harmonic transition-state theory on rev-vdW-DF2 gives the reaction Al(dmap)(CH3)2* → Al(dmap)(CH3)* + CH3* on Al-terminated Ni2Al3(10-11) (dmap: 1-dimethylamino-2-propoxide) (remark: this method missed its lab check on barriers; the saddle has no imaginary mode on a rigid slab) a log10 of the forward rate constant in s⁻¹ (200 °C) of 8.5, a log10 of the forward rate constant in s⁻¹ (300 °C) of 9.1, a log10 of the forward rate constant in s⁻¹ (400 °C) of 9.5, a log10 of the backward rate constant in s⁻¹ (300 °C, per site at unit coverages) of 2.1 and a log10 of the reaction probability per collision from the gas (300 °C) of 0.0.